Computed values

Ba3NiTa2O9 (barium nickel tantalate) (P-3m1, #164) by rSCAN -> largest atomic spin magnetic moment 1.713 μ_B
Rb2B2SeS5 (P21, #4) by PET-MAD-S 1.6+D3(BJ) (machine-learned potential) -> Hill-averaged shear modulus G_H 10.73 GPa, E_VRH 27.68 GPa, maximum phonon frequency at Γ (simulation cell) 726.2 cm^-1, mixing energy relative to RbBSe3 and RbBS3 in the P21/c structure -7.739 meV atom⁻¹, Poisson's ratio (Voigt–Reuss–Hill average) 0.290, longitudinal wave velocity of the polycrystalline aggregate 3.422 km s⁻¹
PbICl (lead chloroiodide), sheet by HSEsol (remark: doubtful: it includes the strain energy of another functional's geometry) -> ΔE_mix vs. isostructural 2D PbI2 and 2D PbCl2 4.661 meV atom⁻¹
VNbSnS6 (Cm, #8), sheet, 1 layer by DFT-LDA -> density of electronic states g(E) within roughly 0.2 eV on either side of the Fermi level 0.544 states/eV per atom, spin polarisation near the Fermi level 7.62 %, largest atomic spin magnetic moment 0.407 μ_B
Al2CaSi2 (P-3m1, #164) by RPBE -> density of electronic states g(E) within roughly 0.2 eV on either side of the Fermi level 0.120 states/eV per atom
delafossite PdCoO2 (R-3m), Fe substituting for Co, 1 in 7 by r2SCAN+rVV10 -> density of electronic states g(E) within roughly 0.4 eV on either side of the Fermi level 0.195 states/eV per atom, spin polarisation near the Fermi level -7.31 %, total magnetization of the cell 4.908 μ_B, largest atomic spin magnetic moment 3.809 μ_B
rutile cobaltous fluoride, neutral F vacancy, 24-atom cell by DFT (PBEsol) -> total magnetization of the cell 23 μ_B, largest atomic spin magnetic moment 2.620 μ_B
GaBSb2 (P3m1, #156) by DFT (PBEsol) -> unit cell dimension a 3.962 angstrom, lattice parameter c 6.701 angstrom, D_calc 5.906 g cm⁻³, average nearest-neighbor distance 2.374 angstrom, shortest interatomic distance d_min 2.282 angstrom
NiHI (P63/mmc, #194) by vdW-DF -> average volume per atom 19.6 Å³/atom
zinc blende Si0.5Ge0.5(110) surface (F-43m, #216), 11.9 Å film, hydrogen-capped by HSE06 hybrid DFT -> ionization potential (IP) 4.87 eV
TaMoCN (P-6m2), (11-20) surface, 10.8 Å film by DFT (PBE) -> work function φ 3.05 eV
CsCl-type CoHf by DFT (PBEsol) (remark: doubtful) -> magnetic moment per atom 0.31 μB per atom
CrOCl (chromium(III) oxide chloride), neutral Cl vacancy in a sheet, 24-atom cell by DFT-LDA (remark: doubtful) -> ionization potential (IP) 5.57 eV
NaNCO (Cm) by DFT (PBEsol) -> average electron effective mass 0.66 m_0
AlBN2(11-20) surface (P3m1, #156), 10.0 Å film by PBEsol+D3(BJ) -> calculated band gap 2.61 eV
Al2InN2As(11-20) surface (P3m1, #156), 5.2 Å film by DFT (PBEsol) -> ionization potential (IP) 4.83 eV
ordered CdSe0.5Te0.5(11-20) surface (P3m1, #156), 8.9 Å film by HSE06@PBE -> ionization potential (IP) 6.04 eV
MoWS2Se2, As replacing Se (next to 1 Mo and 2 W) in a sheet, 1 in 12 by r2SCAN+rVV10 (remark: doubtful) -> work function φ 6.06 eV
Ga5InN6 (R3) by r2SCAN meta-GGA -> unit cell dimension a 5.629 angstrom, lattice parameter c 15.83 angstrom
ordered GaAs0.25P0.75 (P-43m, #215) by DFT (PBEsol) -> bulk modulus 81 GPa
TiCrCN (R3m, #160), W replacing Ti, under +2% of biaxial strain in the (0001) plane, 25% W by DFT (PBEsol) (remark: not the ground state) -> total magnetization of the cell 7.033 μ_B, largest atomic spin magnetic moment 1.900 μ_B
InSbSeTe2 (R3m, #160), sheet, 3 layers by DFT-LDA (remark: doubtful) -> ionization potential (IP) 5.19 eV
Co (Fm-3m) by DFT (PBEsol) -> unit cell dimension a 3.475 angstrom, D_calc 9.329 g cm⁻³, average nearest-neighbor distance 2.457 angstrom, average nearest-neighbor distance around Co (CN = 12) 2.457 angstrom; vs observed: a = 3.544 Å (β, fcc, 298 K), density = 8.7 g/cm³ (β, fcc (A1), 291 K)
ordered Sn0.5Si0.5O2 (P-421m, #113), neutral Sn antisite on the Si site, 24-atom cell, from the pure elements by DFT (PBE) -> formation enthalpy 3.37 eV